Simulation summary

LaPd3S4 (space group Pm-3n), neutral interstitial B atom, 32-atom supercell
functional: SG4
computed gap between filled and empty levels: 0.000 eV

β-GaSe (space group P63/mmc), Ti substituting for Ga, 1 in 16
functional: DD-PBE0
computed gap between filled and empty levels: 0.000 eV
net spin moment of the cell: 1 μB
largest spin moment on one atom: 0.800 μB